We ran DFT (PBEsol) on the (110) surface of TiW2CrN2 in P4mm (8.4 Å film) and found that its electron work function is 4.01 eV. When neutral antisite magnesium on the uranium sublattice (Mg_U) in Ba2MgUO6 in Fm-3m (40-atom simulation cell) is calculated with DFT (PBEsol), the net spin magnetic moment per cell is 4 Bohr magnetons and the maximum atom-resolved spin moment is 0.393 Bohr magnetons. When the Cd$_{Al}$ defect (next to 6 Al, 3 Co, 2 Rh and 3 Ru) in trigonal RuRhCoAl$_{3}$ in P3m1, No. 156 (1 out of 18) is calculated with hybrid DFT (HSE06), the electronic density of states near the Fermi level (within about 0.4 eV) is 0.195 states/eV per atom. When BaBrI in P-62m is calculated with hybrid DFT (HSE06), the hole effective mass m$_{h}$* harmonically averaged over directions is 0.870 m_0. We ran PET-OMat-S (machine-learned potential) on orthorhombic EuZn$_{2}$SiGe in Cmcm, No. 63 and found that its volume is 19.4 Å3/atom. We ran PET-OMat-S (machine-learned potential) on the (11-20) facet of rhombohedral Ru$_{5}$Co$_{2}$ in R-3m, No. 166 (6.6 Å thick layer) and found that its surface formation energy is 2.55 J/m^2. We ran DFT (LDA) on the (10-10) facet of trigonal MgY$_{2}$S$_{3}$ in P-3m1, No. 164 (9.8 Å thick layer) and found that its electron work function is 3.88 eV. We ran r²SCAN+SOC on the Ag$_{Cu}^{0}$ defect in rhombohedral Sc$_{4}$Pt$_{2}$AgCu in R-3m, No. 166 (supercell of 32 atoms) and found that its electronic density of states near the Fermi level (within about 0.4 eV) is 0.610 states/eV per atom. When the Ba$_{Nb}$ defect in AlB2-type NbB$_{2}$ in P6/mmm, No. 191 (1 out of 8) is calculated with DFT (r2SCAN), the electronic density of states near the Fermi level (within about 0.4 eV) is 0.327 states/eV per atom. We ran MS0 on Pt4Sn in I4/m and found that its computed electronic band gap is 0.00 eV. When the V$_{Te}^{0}$ defect (site 2 of 6) in monoclinic Ge$_{3}$BiGaTe$_{6}$ in Cm, No. 8 (supercell of 33 atoms) is calculated with hybrid DFT (HSE06), the electronic density of states near the Fermi level (within about 0.4 eV) is 0.259 states/eV per atom. When TiZnGa in P-6m2 is calculated with hybrid DFT (HSE06), the electronic density of states near the Fermi level (within about 0.4 eV) is 0.300 states/eV per atom. When orthorhombic Mn$_{3}$PtNi$_{4}$ in Cmmm, No. 65 is calculated with WC (remark: doubtful: it includes the strain energy of another functional's geometry), the formation energy is -0.08 eV atom⁻¹. We ran DFT (PBEsol) on the (010) surface of AgCuSnTe3 in P21/m (4.3 Å film) and found that its surface formation energy is 0.33 J/m^2. We ran DFT (r2SCAN) on PtPdV6Si3Ge in Pm and found that its volume is 13.6 Å3/atom. When tetragonal ScAgAs$_{2}$ in P4/nmm, No. 129 is calculated with PET-OMat-S (machine-learned potential) (remark: without LO-TO splitting), the top zone-centre optical mode is 201 cm^-1.